DFT results

At the CCSD(T)//ωB97X-D3(BJ) level, the gas-phase dissociative electron attachment e⁻ + SiMe2(OSiH3) → SiMe2⁻ + SiH3O (remark: not checked against measurements) shows a thermochemical threshold energy at 0 K of 4.14 eV.

According to B2GP-PLYP-D3(BJ)//ωB97X-D3(BJ), the gas-phase ion-pair formation e⁻ + GeCl4(NMe3) → GeCl4⁻ + NMe3⁺ + e⁻ (remark: not checked against measurements) has a thermochemical threshold energy at 0 K of 6.15 eV.